Simulation summary

1. clean Ru(0001), reaction Ru(tmm)(CO)3 → Ru(tmm)(CO)3* (between the inhibitors; Ru(tmm)(CO)3 = tricarbonyl(trimethylenemethane)ruthenium) at a full inhibitor layer of acetone (bound by acetone → C3H5O* + ½ H2; 4.4 per nm²), less one molecule per cell,, 1.57 nm² cell: optB88-vdW//r²SCAN+rVV10 (remark: not checked against measurements; a lower path may exist; the inhibitors move aside, over an unknown barrier; the top may be a constrained point on the way into the layer) transition-state energy (relative to the separated reactants) -0.14 eV, activation barrier (from the adsorbed state) 0.82 eV
2. a-HfO₂ with an OH site density of 6.7 sites/nm², reaction O-H* + InMe3 → O-InMe2* + CH4 (InMe3 = trimethylindium) at a full inhibitor layer of aniline (bound by aniline + OH* → C6H6N* + H2O; 4.2 per nm²), 1.19 nm² cell: HSE06-D3(BJ)//r²SCAN+rVV10 (remark: not checked against measurements; one patch of a glass that a learned potential made) transition-state energy (relative to the separated reactants) 0.90 eV, activation barrier (from the adsorbed state) 1.59 eV, shift of the transition-state energy by the inhibitor (inhibited less uninhibited surface, each at its best site) 1.74 eV, reaction energy (from the separated reactants to the adsorbed products) -0.89 eV, reaction energy (from the separated reactants to the separated products) -1.50 eV
3. bare TiN(100), reaction [C6H5N]H* + TiBr4 → [C6H5N]TiBr3* + HBr at a full inhibitor layer of aniline (bound by aniline → C6H6N* + ½ H2; 4.5 per nm²), less one molecule per cell,, 1.78 nm² cell: r²SCAN+rVV10 (remark: not checked against measurements; from a constrained structure, not a true saddle; the top may be a constrained point on the way into the layer) transition-state energy (relative to the separated reactants) -0.16 eV
4. clean W(110), reaction [C6H6N]* + HfCl4 → Cl* + [C6H6N]HfCl3* at a full inhibitor layer of aniline (bound by aniline → C6H6N* + ½ H2; 2.7 per nm²), 1.48 nm² cell: rev-vdW-DF2//r²SCAN+rVV10 (remark: not checked against measurements; from a constrained structure, not a true saddle) transition-state energy (relative to the separated reactants) -0.52 eV